DFT results

| crystal | system | theory | remark | result |
|---|---|---|---|---|
| hexagonal CdS | Fe interstitial | r2SCAN+rVV10 | - | QTAIM charge of the Fe atom with the defect in the +2 charge state 0.97 e; QTAIM charge of the Fe atom with the defect in the +1 charge state 0.68 e |
| inward hydrogen diffusion at PtSi(011) (Si-terminated) | axes b < a < c, 1.3 H atoms/nm², from its most stable site up to 2.37 Å deep to that 2.37 to 4.73 Å deep | BEEF-vdW on rescaled rev-vdW-DF2 geometries | not checked against measurements; a host atom moved far off its site; a lower route may have been missed | overall energy barrier without zero-point correction 0.76 eV |